Calculated properties

Crystal; Space group; System; Method; Remark; Result
Si2CN4; Aea2; As on C's site; HSE06; "a lower state may be missing; the host's gap may be too narrow; this method missed its lab check"; "transition level above valence band (0/-1) 1.94 eV; transition level below conduction band (0/-1) 3.87 eV"
anatase (titanium dioxide); -; As replacing O; r2SCAN with HSE06 band edges; "a charge may not be stable; the host's gap is unsure; this method missed its lab check"; "transition level above valence band (+5/-1) 3.28 eV; transition level below conduction band (+5/-1) 0.35 eV"
wurtzite beryllium oxide; P63mc; B replacing Be; DD-RSH-CAM; "the host's gap may be too wide; this method missed its lab check"; "transition level above valence band (+1/-1) 8.92 eV; transition level below conduction band (+1/-1) 2.75 eV"
yttrium aluminum garnet (YAG); -; Ti replacing Al, Wyckoff 16a site, 6-fold coordinated by O, mean neighbour distance 1.92 Å; DD-RSH-CAM; "less sure for a partly filled d or f shell; the carriers may be the host's own; a charge may not be stable; the host's gap may be too wide; this method missed its lab check"; "transition level above valence band (0/-1) 7.33 eV; transition level below conduction band (0/-1) 0.76 eV"
periclase (magnesium oxide); -; B replacing O; G0W0@r2SCAN + r2SCAN relaxation energies; "an unsure finite-size correction; the host's gap may be too narrow; not converged with the cell's size; not checked against measurements"; "transition level above valence band (+5/+4) 2.00 eV; transition level above valence band (+4/+3) 2.21 eV"
monoclinic hafnium oxide; P21/c; H replacing O, at the 4e position, surrounded by 3 hafnium and 1 oxygen atoms averaging 2.19 Å away; r2SCAN with HSE06 band edges + a polaron self-interaction correction; "a charge may not be stable; the host's gap may be too narrow; the carriers probably lie mostly on the host's atoms; this method missed its lab check"; "transition level above valence band (+1/0) 5.02 eV; transition level below conduction band (+1/0) 0.66 eV"
ZnInGaO4; R3m; vanadium (V, which isn't a vacancy) on Ga's site; r2SCAN with HSE06 band edges; "less sure for a partly filled d or f shell; the host's gap may be too narrow; this method missed its lab check"; "transition level above valence band (+2/+1) 1.70 eV; transition level below conduction band (+2/+1) 1.33 eV; transition level above valence band (+1/0) 2.66 eV; transition level below conduction band (+1/0) 0.37 eV"
β-silicon nitride; P63/m; Ag interstitial, spin state with total moment 0 μB for defect charge +1 and 1 μB for defect charge 0; HISS; this method missed its lab check; "transition level above valence band (+1/0) 5.22 eV; transition level below conduction band (+1/0) 1.41 eV"
F on Se's site in free-standing monolayer InSe; -; -; HSE06; such values missed their lab check; "transition level above valence band (+1/0) 1.50 eV; transition level below conduction band (+1/0) 0.76 eV; transition level relative to the vacuum level (+1/0) -4.93 eV; transition level above valence band (0/-1) 1.84 eV; transition level below conduction band (0/-1) 0.43 eV; transition level relative to the vacuum level (0/-1) -4.60 eV"
ZrO2 (zirconia); P42/nmc; Li replacing Zr; HSE06; the host's gap may be too narrow; "transition level above valence band (+2/-1) 1.33 eV; transition level below conduction band (+2/-1) 4.40 eV; transition level above valence band (-1/-3) 1.82 eV; transition level below conduction band (-1/-3) 3.92 eV"
ordered Hf0.5Zr0.5O2; Pc; Al-C pair (Al(Zr)–C(O)), ordered phase of the alloy, minimum-energy defect configuration at each q; r2SCAN; not checked against measurements; "transition level above valence band (+3/0) 2.52 eV; pressure coefficient of the transition level's height above the valence band (+3/0) 1 meV/GPa; pressure coefficient of the transition level's depth below the conduction band (+3/0) 12 meV/GPa"
interstitial Li in amorphous Si2N2O; -; cell average, taking the minimum-energy configuration from each cell; PBEsol on r2SCAN geometries; "not checked against measurements; a learned potential made the glass; an electronic state is unsure; the guest binds to a flaw of the glass in some cells; charge or spin leaves the guest in some cells"; transition level above valence band (+1/0) 2.14 eV
wurtzite aluminum nitride; P63mc; Y-vacancy pair (Y(Al)–Vac(Al)), net magnetization 2 μB (q = -1), 1 μB (q = -2), metastable geometry for q = -2; HISS; this method missed its lab check; "transition level above valence band (-1/-2) 2.90 eV; transition level below conduction band (-1/-2) 3.71 eV"
zinc-blende GaAs; F-43m; interstitial F; DD-RSH-CAM; "a lower state may be missing; spin-orbit coupling matters here, and is left out; this method missed its lab check"; "transition level above valence band (+1/-1) 0.20 eV; transition level below conduction band (+1/-1) 1.37 eV"
interstitial Cd in a-SiN:H with 20 at.% H; -; cell average, taking the minimum-energy configuration from each cell; r2SCAN; "not checked against measurements; the glass is a bond-switching model"; transition level above valence band (+2/0) 1.47 eV
alpha-quartz silica; P3221; Au interstitial, net magnetization 1 μB (q = 0), 0 μB (q = -1), metastable geometry for q = 0; DD-r2SCAN; one charge is never the lowest (negative U); "transition level above valence band (0/-1) 4.88 eV; transition level below conduction band (0/-1) 5.70 eV"
S_Mo defect in freestanding single-layer 2H-MoS2 at +2% biaxial strain; -; -; r2SCAN+rVV10; such values missed their lab check; "transition level above valence band (+1/0) -0.21 eV; transition level below conduction band (+1/0) 1.51 eV; transition level relative to the vacuum level (+1/0) -6.23 eV; transition level above valence band (0/-1) 1.19 eV; transition level below conduction band (0/-1) 0.11 eV; transition level relative to the vacuum level (0/-1) -4.83 eV"
As-for-Se substitution in a freestanding 2H-phase MoSe2 monolayer; -; -; rev-vdW-DF2; such values missed their lab check; "transition level above valence band (0/-1) 0.42 eV; transition level below conduction band (0/-1) 1.07 eV; transition level relative to the vacuum level (0/-1) -5.11 eV"
vacancy–substitutional complex V_S–Fe_W in a freestanding 2H-WS2 sheet; -; -; HSE06; such values missed their lab check; "transition level above valence band (+1/0) 0.14 eV; transition level below conduction band (+1/0) 2.22 eV; transition level relative to the vacuum level (+1/0) -5.97 eV; transition level above valence band (0/-1) 1.38 eV; transition level below conduction band (0/-1) 0.99 eV; transition level relative to the vacuum level (0/-1) -4.74 eV"
Ga atom inserted into amorphous SiBCN containing 8% H; -; cell average, taking the minimum-energy configuration from each cell; r2SCAN+rVV10 on r2SCAN geometries; "not checked against measurements; the glass is a bond-switching model; the guest binds to a flaw of the glass in some cells; a charge between them is left out, as it didn't stay on the guest"; transition level above valence band (+3/+1) 0.06 eV
tetragonal tin monoxide; -; P replacing Sn; HSE06 + a hydrogenic model with r2SCAN's band mass; "an unsure finite-size correction; this method missed its lab check"; "transition level above valence band (+1/0) 0.33 eV; transition level below conduction band (+1/0) 0.01 eV"
substitutional N on the O site in amorphous In-Ga-O (In:Ga = 3:1); -; O site originally coordinated by Ga (1.93 Å) and three In (2.14, 2.16 and 2.27 Å); r2SCAN; "a learned potential made the glass; not checked against measurements, and a related check on crystals missed; one site in one model"; transition level above valence band (+1/-1) 0.85 eV
rutile SnO2; P42/mnm; Er on Sn's site; HSE06; "a lower state may be missing; a charge may not be stable; the carriers may be the host's own; the host's gap may be too narrow; not checked against measurements; 4f levels left out"; "transition level above valence band (+1/0) 0.11 eV; transition level below conduction band (+1/0) 2.75 eV"
4H-SiC; P63mc; Pt on C's site, on the 2a site with 4 Si neighbours at a mean 1.89 Å; DD-RSH-CAM; "spin-orbit coupling matters here, and is left out; less sure for a partly filled d or f shell; a charge may not be stable"; "transition level above valence band (+2/+1) 2.19 eV; transition level below conduction band (+2/+1) 1.15 eV; transition level above valence band (+1/0) 2.38 eV; transition level below conduction band (+1/0) 0.96 eV; transition level above valence band (0/-1) 3.26 eV; transition level below conduction band (0/-1) 0.07 eV"